Simulation summary

Task: estimate the HSE06@PBE result for AuCl3 [P21/c, monoclinic] (+1% (001) biaxial strain).
Answer: calculated band gap 2.5 eV